{"formula": "cubic perovskite KTO", "case": "initial space group P4mm", "lab value": "Poisson's ratio 0.27, Debye temperature 594 K (cubic perovskite, from elastic constants, low-temperature limit)", "xc": "LDA", "energy relative to the Pm-3m structure [meV/atom]": 0.00, "Poisson's ratio (Hill average)": 0.245, "longitudinal speed of sound in a polycrystal [km/s]": 7.453, "transverse speed of sound in a polycrystal [km/s]": 4.329, "elastic Debye temperature [K]": 618.2}
{"formula": "VZn3", "sg": "Cmcm", "xc": "PBEsol+SOC", "remark": "doubtful: it includes the strain energy of another functional's geometry", "energy relative to the Pm-3m structure [meV/atom]": 109.4}
{"formula": "lutetium fluoride (LuF3)", "sg": "P-3m1", "xc": "WC", "remark": "doubtful: it includes the strain energy of another functional's geometry", "energy relative to the Pm-3m structure [meV/atom]": 14.60}
{"formula": "Pd3 Pt1", "sg": "I4/mmm", "xc": "PET-OMAD-S (machine-learned potential)", "energy relative to the Pm-3m structure [meV/atom]": 4.15}
{"formula": "Mg3 O4 Zn1", "sg": "P4/mmm", "xc": "PET-OMat-S (machine-learned potential)", "energy relative to the Pm-3m structure [meV/atom]": 2.47}
{"formula": "D019 Ti3In", "sg": "P63/mmc", "xc": "vdW-DF", "remark": "doubtful: it includes the strain energy of another functional's geometry", "energy relative to the Pm-3m structure [meV/atom]": -11.90}
{"formula": "Cu3 Pt1", "sg": "P63/mmc", "xc": "HSE06", "remark": "doubtful: it includes the strain energy of another functional's geometry", "energy relative to the Pm-3m structure [meV/atom]": 23.07}
{"formula": "In1 Pt3", "sg": "P63/mmc", "xc": "HISS", "remark": "doubtful: it includes the strain energy of another functional's geometry", "energy relative to the Pm-3m structure [meV/atom]": 66.61}